Computed values

With HSE06 hybrid DFT, we obtain for a complex of an Al-for-Ti substitution and a F-for-O substitution in tetragonal strontium titanate (charge +1, spin 1/2, on the O site with 4 Sr and 2 Ti at a mean 2.49 Å, about C1 symmetry, nucleus: Al with 5 O at 1.87 to 1.88 Å and 1 F at 2.00 Å, part of the defect, 1.87 Å from the atom with the most spin) (remark: some of the distortion may be the host's own; the isotropic part lacks core polarization) a principal ²⁷Al hyperfine value (smallest in size) of -26.9 MHz, a principal ²⁷Al hyperfine value (middle in size) of -27.1 MHz and a principal ²⁷Al hyperfine value (largest in size) of -28.7 MHz.

With PBE0-D3(BJ)/SMD//B3LYP-D4, we obtain for OH⁻ attack on the Si-O bond of SiH3-OH in water (3 additional explicit water molecules, 1 M etchant, associative mechanism) (remark: this method missed its lab check; the change with temperature is unreliable) a log10 of the Eyring rate per bond in s⁻¹ (80 °C, 1 mol/L of etchant) of 4.9.